DFT results

| crystal | symmetry | method | highest electromechanical coupling k² in the thickness-shear mode [%] | highest e31,f under substrate clamping [C/m²] | energy harvesting figure of merit in the optimum orientation [GPa] |
|---|---|---|---|---|---|
| BeCdSi2As4 | I-4 | r²SCAN | 0.2 | 0.14 | 0.2 |
| Ag2MgSiS4 | I-4 | r²SCAN | 10.5 | 0.47 | 3.2 |